At the r2SCAN level, As2CaO8V in C2/m, No. 12 (remark: doubtful) shows a direction-averaged hole mass m_h (harmonic mean) of 2.428 m0. According to r2SCAN, Au4BaPd2 in I4/mmm, No. 139 (remark: doubtful: the k-mesh, or the interpolation on it, may be too coarse) has a D(E) averaged from about 0.4 eV below to about 0.4 eV above E_F of 0.360 states/eV per atom. At the v2-sregTM level, AuGa2Pd5Sr2 in P4mm, No. 99 shows a calculated E_g of 0.0 eV. According to N12, Zr substituting for Hf in Hf6O in R-3, No. 148 (sublattice concentration 1/24) has a D(E) averaged from about 0.4 eV below to about 0.4 eV above E_F of 0.622 states/eV per atom. According to r2SCAN, Cd substituting for Au (11-fold site) in Ag7Au4 in P-6m2, No. 187 (sublattice concentration 1/16) has an energy of substitution of 0.0 eV. At the r2SCAN level, neutral Sc on the Co site in AgCo2Sc5 in Fmmm, No. 69 (vs. pure elements, 32 atoms/cell) shows an E_f of 1.8 eV. According to evGW0@r2SCAN, CuGaBr4 in C2 has a calculated E_g of 3.8 eV. According to PET-OMat-S (machine-learned potential), Te substituting for Br (5-fold site) in BeBr3Cs in C2/m, No. 12 (sublattice concentration 1/24) has an energy of substitution of 2.8 eV. According to PBEsol, Al12NbTa5Ti6 in I4/mmm, No. 139 has a D(E) averaged from about 0.4 eV below to about 0.4 eV above E_F of 0.677 states/eV per atom and an energy of mixing ΔE_mix (reference states: TiNbAl2 and TaTiAl2, both in space group P4/mmm) of 0.984 meV atom⁻¹. At the LDA level, a neutral Y self-interstitial in Ga5YZn in P4/mmm, No. 123 (vs. pure elements, 28 atoms/cell) (remark: doubtful: it includes the strain energy of another functional's geometry) shows an E_f of -2.9 eV. At the r2SCAN+rVV10 level, GeBiSbTe4 in C2/m shows a unit cell dimension a of 27.95 angstrom, a length of lattice vector b of 4.298 angstrom, a unit cell dimension c of 7.458 angstrom, a D_calc of 6.804 g/cc, an average nearest-neighbour interatomic distance of 2.988 angstrom and a conventional unit-cell parameter β of 95.22 °. At the LDA level, a (1 1 0)-oriented surface of CaN2Si in I-42d, No. 122 (5.5-Å-thick slab) shows an ionisation energy of 4.2 eV.